Computed values

r²SCAN run on IrSi [Pnma], Ir_Si–V_Si defect complex (remark: this method missed its lab check on diffusion in compounds; the perfect crystal would probably distort at 0 K; the crystal distorts easily, so it may depend on the cell; may not be converged with the cell's size) finished: effective formation energy (stoichiometric crystal at 300 °C) = 3.27 eV
rev-vdW-DF2 run on the reaction SiH3Br* → SiH2Br* + H* on Si-terminated C49-TiSi2(021) (axes a < c < b) (remark: this method missed its lab check; the saddle has no imaginary mode on a rigid slab) finished: activation barrier from the adsorbed reactant = 0.02 eV, energy of the transition state relative to the gas-phase reactant = -0.33 eV